{"formula": "Ca2ScAg3", "sg": "P4/mmm", "xc": "DFT (r2SCAN)", "states at the Fermi level [per eV per atom]": 0.71}
{"formula": "triclinic cerium hafnium vanadium oxide (CeHfV₂O₆)", "sg": "P1", "xc": "r2SCAN+U", "electron mass (at 6° from [1−10]) [m_e]": 6.2, "electron mass (at 6° from [110]) [m_e]": 18}
{"formula": "monoclinic Cu-Ag-Au compound CuAg₂Au₈", "sg": "C2/m", "xc": "DFT (r2SCAN)", "nearest neighbours (Cu–Au) [Å]": 2.81, "nearest neighbours (Au–Au) [Å]": 2.82, "nearest neighbours (Ag–Ag) [Å]": 2.89}
{"formula": "triclinic C₁₆H₁₂MnN₂O₄", "sg": "P-1", "xc": "r2SCAN+rVV10", "electron mass within layers [m_e]": 1.9, "electron density of states mass [m_e]": 2.1, "effective density of conduction states at 300 K [per cm³]": 7.4e+19, "distance to the next conduction band of its spin [eV]": 0.27, "hole density of states mass [m_e]": 16, "effective density of valence states at 300 K [per cm³]": 1.7e+21}
{"formula": "cubic MgSiF₆", "sg": "Fm-3m", "xc": "DFT (r2SCAN)", "mean Bader basin volume (Mg) [Å³]": 4.5, "mean Bader basin volume (Si) [Å³]": 2.3, "mean Bader basin volume (F) [Å³]": 14.3}
{"formula": "monoclinic praseodymium zinc manganese oxide (Pr₂ZnMnO₆)", "sg": "C2/m", "xc": "r2SCAN+U shifted to the HSE06 gap", "refractive index at long wavelengths": 2.29, "electronic permittivity": 5.25, "refractive index at 589 nm": 2.39, "birefringence at long wavelengths": 0.055, "birefringence at 589 nm": 0.060, "Abbe number": 18}
{"formula": "BaPdAgIn", "sg": "R3m", "xc": "DFT (r2SCAN)", "resistivity times mean free path along worst axis [×10⁻¹⁶ Ω m²]": 41.2}
{"formula": "monoclinic MnHClF₂", "sg": "P2₁/m", "xc": "r2SCAN+U+rVV10", "hole mass (along b) [m_e]": 2.9, "hole mass (at 8° from c) [m_e]": 9.4, "hole mass (at 8° from the normal to the bc plane) [m_e]": 34}
{"formula": "HfNi2P2", "sg": "P-3m1", "xc": "DFT (r2SCAN)", "mean interband ε2 from 800 to 2500 nm": 21}
{"formula": "tetragonal Rh-Ir-Pt compound Rh₂IrPt", "sg": "P4/mmm", "xc": "DFT (r2SCAN)", "volume [Å³ per atom]": 14.2}
{"formula": "monoclinic ScVTe₂O₈", "sg": "P2₁/c", "xc": "r2SCAN+rVV10", "electron mass within layers [m_e]": 4.0, "electron density of states mass [m_e]": 3.0, "effective density of conduction states at 300 K [per cm³]": 1.3e+20, "distance to the next conduction band [eV]": 0.00, "hole mass [m_e]": 7.9, "hole mass within layers [m_e]": 9.5}
{"formula": "rhombohedral CsICl₂", "sg": "R-3m", "xc": "r2SCAN+rVV10", "electron density of states mass [m_e]": 2.9, "effective density of conduction states at 300 K [per cm³]": 1.2e+20, "distance to the next conduction band [eV]": 3.50, "hole mass [m_e]": 1.5, "hole density of states mass [m_e]": 3.9, "effective density of valence states at 300 K [per cm³]": 1.9e+20}